crystal	system	functional	remark	isotropic hyperfine coupling constant of ¹⁰⁷Ag [MHz]	axial component b of the ¹⁰⁷Ag hyperfine tensor (A<sub>∥</sub> = A<sub>iso</sub> + 2b) [MHz]
bixbyite In<sub>2</sub>O<sub>3</sub>	Ag-for-In substitution, charge -1, spin 1/2, on the In site with 6 O at a mean 2.19 Å, about C2 symmetry, nucleus: Ag with 6 O at 2.12 to 2.52 Å, part of the defect and with the most spin	DD-PBE0 on HSE06 geometries	transition-metal guests' couplings missed their lab check; the orbital term is left out, and may be large	124	34.4